{"compound": "Sc5SeS5", "space_group": "P-1", "system": "(010) surface, 10.9 Å film", "method": "HSE12s", "work function [eV]": 3.26}
{"compound": "YPd₆Zn₅ intermetallic", "space_group": "No. 65", "system": "(010) surface, d_slab = 18.5 Å", "method": "PBEsol", "work function [eV]": 4.44}
{"compound": "lanthanum nickel silicide (La₂Ni₃Si₂)", "space_group": "No. 12", "system": "(001) surface, d_slab = 5.9 Å", "method": "r2SCAN+rVV10", "work function [eV]": 3.71}
{"compound": "TaRuRhGe", "system": "(100) film, about 8 Å thick, with Co for the outermost Rh", "method": "vdW-DF-C09", "work function [eV]": 4.40}